DFT results

## W3Fe5 in #123
hybrid DFT (HSE06) results
calculated band gap Eg: 0.00 eV